Simulation summary

Nb$_2$CoIr$_5$ (No. 139) by RPA@r²SCAN -> mixing enthalpy with respect to Pm-3m NbIr$_3$ and Pm-3m NbCo$_3$ -8.537 meV atom⁻¹